Computed values

- SiH2F2 adsorbate on W(110): r2SCAN+rVV10//rev-vdW-DF2 (remark: the same calculation in rev-vdW-DF2 missed its lab check on binding energies) ΔG_ads (harmonic approximation, 200 °C, 10 Pa) -1.49 eV, ΔG_ads (harmonic approximation, 300 °C, 10 Pa) -1.23 eV, ΔG_ads (harmonic approximation, 400 °C, 10 Pa) -0.98 eV
- CH3Cl adsorbed on the N termination of epsilon-TaN(10-11): optB88-vdW//rev-vdW-DF2 (remark: the same calculation in rev-vdW-DF2 missed its lab check on binding energies) ΔG_ads (harmonic approximation, 200 °C, 10 Pa) -0.06 eV, ΔG_ads (harmonic approximation, 300 °C, 10 Pa) 0.16 eV, ΔG_ads (harmonic approximation, 400 °C, 10 Pa) 0.38 eV
- IrCl3 adsorbed on Si-terminated IrSi(011) (axes b < a < c): RPBE//rev-vdW-DF2 (remark: the same calculation in rev-vdW-DF2 missed its lab check on binding energies; a bond is so stretched that an adsorbate may be little more than its pieces; some starts fell apart, so it may be short-lived) ΔG_ads (harmonic approximation, 200 °C, 10 Pa) -1.92 eV, ΔG_ads (harmonic approximation, 300 °C, 10 Pa) -1.64 eV, ΔG_ads (harmonic approximation, 400 °C, 10 Pa) -1.36 eV
- CH3C(CH3)C(CH3)CH3 adsorbed on Ru/Si-terminated CsCl-type RuSi(110): rev-vdW-DF2 (remark: this method missed its lab check on binding energies) ΔG_ads (harmonic approximation, 200 °C, 10 Pa) 0.70 eV, ΔG_ads (harmonic approximation, 300 °C, 10 Pa) 1.00 eV, ΔG_ads (harmonic approximation, 400 °C, 10 Pa) 1.29 eV
- IrF4 adsorbed on the Al/Ir termination of IrAl(110): optB88-vdW//rev-vdW-DF2 (remark: the same calculation in rev-vdW-DF2 missed its lab check on binding energies) ΔG_ads (harmonic approximation, 200 °C, 10 Pa) -3.87 eV, ΔG_ads (harmonic approximation, 300 °C, 10 Pa) -3.58 eV, ΔG_ads (harmonic approximation, 400 °C, 10 Pa) -3.29 eV
- c-CH2CH2CH2CH2CH2/Ru(10-15): rev-vdW-DF2 (remark: this method missed its lab check on binding energies) ΔG_ads (harmonic approximation, 200 °C, 10 Pa) 0.41 eV, ΔG_ads (harmonic approximation, 300 °C, 10 Pa) 0.66 eV, ΔG_ads (harmonic approximation, 400 °C, 10 Pa) 0.91 eV
- 1,3-c-C6H8 adsorbate on Ir(111), chd: 1,3-cyclohexadiene: r2SCAN+rVV10//rev-vdW-DF2 (remark: the same calculation in rev-vdW-DF2 missed its lab check on binding energies) ΔG_ads (harmonic approximation, 200 °C, 10 Pa) -1.54 eV, ΔG_ads (harmonic approximation, 300 °C, 10 Pa) -1.25 eV, ΔG_ads (harmonic approximation, 400 °C, 10 Pa) -0.95 eV
- CH3CCH adsorbate on Ni(111): r2SCAN+rVV10//rev-vdW-DF2 (remark: the same calculation in rev-vdW-DF2 missed its lab check on binding energies) ΔG_ads (harmonic approximation, 200 °C, 10 Pa) -1.58 eV, ΔG_ads (harmonic approximation, 300 °C, 10 Pa) -1.32 eV, ΔG_ads (harmonic approximation, 400 °C, 10 Pa) -1.06 eV
- SiI4 adsorbed on Si-terminated ZrSi2(021) (axes c < a < b): rev-vdW-DF2 (remark: this method missed its lab check on binding energies; some starts fell apart, so it may be short-lived) ΔG_ads (harmonic approximation, 200 °C, 10 Pa) -0.33 eV, ΔG_ads (harmonic approximation, 300 °C, 10 Pa) -0.07 eV, ΔG_ads (harmonic approximation, 400 °C, 10 Pa) 0.19 eV
- SiI2 surface species on C54-TiSi2(131) with Si and Ti in the outermost layer (axis lengths a < b < c): optB88-vdW//rev-vdW-DF2 (remark: the same calculation in rev-vdW-DF2 missed its lab check on binding energies; some starts fell apart, so it may be short-lived) ΔG_ads (harmonic approximation, 200 °C, 10 Pa) -1.72 eV, ΔG_ads (harmonic approximation, 300 °C, 10 Pa) -1.45 eV, ΔG_ads (harmonic approximation, 400 °C, 10 Pa) -1.19 eV
- cyclo[C(CHCH3)CHCHCHCH] adsorbed on Al/Co-terminated CoAl(110): r2SCAN+rVV10//rev-vdW-DF2 (remark: the same calculation in rev-vdW-DF2 missed its lab check on binding energies; the slab's lower magnetic state isn't used) ΔG_ads (harmonic approximation, 200 °C, 10 Pa) -1.40 eV, ΔG_ads (harmonic approximation, 300 °C, 10 Pa) -1.11 eV, ΔG_ads (harmonic approximation, 400 °C, 10 Pa) -0.82 eV
- Si2Cl6 adsorbed on the Ni/Si termination of NiSi(111): rev-vdW-DF2 (remark: this method missed its lab check on binding energies) ΔG_ads (harmonic approximation, 200 °C, 10 Pa) 0.77 eV, ΔG_ads (harmonic approximation, 300 °C, 10 Pa) 1.02 eV, ΔG_ads (harmonic approximation, 400 °C, 10 Pa) 1.28 eV
- HI adsorbed on the (10-12) facet of TaSi2 with Si as the terminating layer: rev-vdW-DF2 (remark: this method missed its lab check on binding energies) ΔG_ads (harmonic approximation, 200 °C, 10 Pa) 0.71 eV, ΔG_ads (harmonic approximation, 300 °C, 10 Pa) 0.92 eV, ΔG_ads (harmonic approximation, 400 °C, 10 Pa) 1.14 eV
- PtF6 adsorbed on Si-terminated PtSi(011) (axes b < a < c): r2SCAN+rVV10//rev-vdW-DF2 (remark: the same calculation in rev-vdW-DF2 missed its lab check on binding energies; some starts fell apart, so it may be short-lived) ΔG_ads (harmonic approximation, 200 °C, 10 Pa) -5.97 eV, ΔG_ads (harmonic approximation, 300 °C, 10 Pa) -5.71 eV, ΔG_ads (harmonic approximation, 400 °C, 10 Pa) -5.46 eV
- Cu(hfac)(vtms) adsorbed on Al-terminated θ-CuAl2(001), hfac: hexafluoroacetylacetonate, vtms: vinyltrimethylsilane, SiC5H12: RPBE//rev-vdW-DF2 (remark: the same calculation in rev-vdW-DF2 missed its lab check on binding energies) ΔG_ads (harmonic approximation, 200 °C, 10 Pa) 0.28 eV, ΔG_ads (harmonic approximation, 300 °C, 10 Pa) 0.59 eV, ΔG_ads (harmonic approximation, 400 °C, 10 Pa) 0.90 eV
- Al(C2H5)2F adsorbed on Al-terminated RuAl(100): RPBE//rev-vdW-DF2 (remark: the same calculation in rev-vdW-DF2 missed its lab check on binding energies) ΔG_ads (harmonic approximation, 200 °C, 10 Pa) 0.46 eV, ΔG_ads (harmonic approximation, 300 °C, 10 Pa) 0.76 eV, ΔG_ads (harmonic approximation, 400 °C, 10 Pa) 1.05 eV
- HBr adsorbed on Si-terminated hexagonal MoSi2(10-11): rev-vdW-DF2 (remark: this method missed its lab check on binding energies) ΔG_ads (harmonic approximation, 200 °C, 10 Pa) 0.71 eV, ΔG_ads (harmonic approximation, 300 °C, 10 Pa) 0.91 eV, ΔG_ads (harmonic approximation, 400 °C, 10 Pa) 1.11 eV
- CH3CH2NHCH3 adsorbate on Rh(111): r2SCAN+rVV10//rev-vdW-DF2 (remark: the same calculation in rev-vdW-DF2 missed its lab check on binding energies; the slab's lower magnetic state isn't used) ΔG_ads (harmonic approximation, 200 °C, 10 Pa) -0.33 eV, ΔG_ads (harmonic approximation, 300 °C, 10 Pa) -0.07 eV, ΔG_ads (harmonic approximation, 400 °C, 10 Pa) 0.19 eV
- MoF5 adsorbed on Mo(110): r2SCAN+rVV10//rev-vdW-DF2 (remark: the same calculation in rev-vdW-DF2 missed its lab check on binding energies; some starts fell apart, so it may be short-lived) ΔG_ads (harmonic approximation, 200 °C, 10 Pa) -3.06 eV, ΔG_ads (harmonic approximation, 300 °C, 10 Pa) -2.76 eV, ΔG_ads (harmonic approximation, 400 °C, 10 Pa) -2.47 eV
- SiHI3 adsorbed on Si-terminated CoSi2(111): rev-vdW-DF2 (remark: this method missed its lab check on binding energies) ΔG_ads (harmonic approximation, 200 °C, 10 Pa) 0.69 eV, ΔG_ads (harmonic approximation, 300 °C, 10 Pa) 0.96 eV, ΔG_ads (harmonic approximation, 400 °C, 10 Pa) 1.22 eV
- Ti(N(CH3)2)2Cl2 adsorbed on Al-terminated γ-TiAl(110): r2SCAN+rVV10//rev-vdW-DF2 (remark: the same calculation in rev-vdW-DF2 missed its lab check on binding energies; the slab's lower magnetic state isn't used) ΔG_ads (harmonic approximation, 200 °C, 10 Pa) -0.72 eV, ΔG_ads (harmonic approximation, 300 °C, 10 Pa) -0.36 eV, ΔG_ads (harmonic approximation, 400 °C, 10 Pa) -0.01 eV
- CH2NH* on Si-terminated TiSi(210) (cell axes b < c < a): optB88-vdW//rev-vdW-DF2 (remark: the same calculation in rev-vdW-DF2 missed its lab check on binding energies) ΔG_ads (harmonic approximation, 200 °C, 10 Pa) -0.26 eV, ΔG_ads (harmonic approximation, 300 °C, 10 Pa) 0.02 eV, ΔG_ads (harmonic approximation, 400 °C, 10 Pa) 0.29 eV
- Al(CH3)Br2 adsorbed on Al/Sc-terminated Al3Sc(111): RPBE//rev-vdW-DF2 (remark: the same calculation in rev-vdW-DF2 missed its lab check on binding energies; some starts fell apart, so it may be short-lived) ΔG_ads (harmonic approximation, 200 °C, 10 Pa) 0.37 eV, ΔG_ads (harmonic approximation, 300 °C, 10 Pa) 0.62 eV, ΔG_ads (harmonic approximation, 400 °C, 10 Pa) 0.88 eV
- CH3CH2CH3 adsorbed on the (110) facet of Mo3Si with Si as the terminating layer: rev-vdW-DF2 (remark: this method missed its lab check on binding energies) ΔG_ads (harmonic approximation, 200 °C, 10 Pa) 0.72 eV, ΔG_ads (harmonic approximation, 300 °C, 10 Pa) 0.93 eV, ΔG_ads (harmonic approximation, 400 °C, 10 Pa) 1.15 eV
- AlHI2 adsorbate on Cu(111): rev-vdW-DF2 (remark: this method missed its lab check on binding energies) ΔG_ads (harmonic approximation, 200 °C, 10 Pa) -0.93 eV, ΔG_ads (harmonic approximation, 300 °C, 10 Pa) -0.67 eV, ΔG_ads (harmonic approximation, 400 °C, 10 Pa) -0.42 eV
- EtCpH adsorbed on Ni-terminated δ-Ni2Si(100) (axes b < a < c), EtCpH: 1-ethylcyclopentadiene: r2SCAN+rVV10//rev-vdW-DF2 (remark: the same calculation in rev-vdW-DF2 missed its lab check on binding energies) ΔG_ads (harmonic approximation, 200 °C, 10 Pa) -1.05 eV, ΔG_ads (harmonic approximation, 300 °C, 10 Pa) -0.75 eV, ΔG_ads (harmonic approximation, 400 °C, 10 Pa) -0.46 eV
- Al(Me-amd)Cl2* on mixed Al/Rh-terminated RhAl(110), Me-amd: N,N'-dimethylacetamidinate: r2SCAN+rVV10//rev-vdW-DF2 (remark: the same calculation in rev-vdW-DF2 missed its lab check on binding energies) ΔG_ads (harmonic approximation, 200 °C, 10 Pa) -0.42 eV, ΔG_ads (harmonic approximation, 300 °C, 10 Pa) -0.09 eV, ΔG_ads (harmonic approximation, 400 °C, 10 Pa) 0.25 eV
- SiO adsorbed on Al-terminated Al3Ti(110): r2SCAN+rVV10//rev-vdW-DF2 (remark: the same calculation in rev-vdW-DF2 missed its lab check on binding energies; some starts fell apart, so it may be short-lived) ΔG_ads (harmonic approximation, 200 °C, 10 Pa) -1.61 eV, ΔG_ads (harmonic approximation, 300 °C, 10 Pa) -1.36 eV, ΔG_ads (harmonic approximation, 400 °C, 10 Pa) -1.11 eV
- CpH adsorbed on Sc/Si-terminated ScSi(010) (axes c < a < b): optB88-vdW//rev-vdW-DF2 (remark: the same calculation in rev-vdW-DF2 missed its lab check on binding energies) ΔG_ads (harmonic approximation, 200 °C, 10 Pa) -0.28 eV, ΔG_ads (harmonic approximation, 300 °C, 10 Pa) -0.02 eV, ΔG_ads (harmonic approximation, 400 °C, 10 Pa) 0.23 eV
- AlH(CH3)2 adsorbed on the (110) facet of Al3Ta with Al as the terminating layer: optB88-vdW//rev-vdW-DF2 (remark: the same calculation in rev-vdW-DF2 missed its lab check on binding energies) ΔG_ads (harmonic approximation, 200 °C, 10 Pa) -0.23 eV, ΔG_ads (harmonic approximation, 300 °C, 10 Pa) 0.05 eV, ΔG_ads (harmonic approximation, 400 °C, 10 Pa) 0.33 eV
- adsorbed SiI3N(C(CH3)(NCH3))(CH3) on the Co/Si-terminated (100) surface of CoSi: rev-vdW-DF2 (remark: this method missed its lab check on binding energies; a lower, chelated state may have been missed; some starts fell apart, so it may be short-lived) ΔG_ads (harmonic approximation, 200 °C, 10 Pa) -0.28 eV, ΔG_ads (harmonic approximation, 300 °C, 10 Pa) 0.08 eV, ΔG_ads (harmonic approximation, 400 °C, 10 Pa) 0.43 eV
- HCN adsorbed on the Al/Ni termination of NiAl(110): rev-vdW-DF2 (remark: this method missed its lab check on binding energies) ΔG_ads (harmonic approximation, 200 °C, 10 Pa) 0.00 eV, ΔG_ads (harmonic approximation, 300 °C, 10 Pa) 0.26 eV, ΔG_ads (harmonic approximation, 400 °C, 10 Pa) 0.51 eV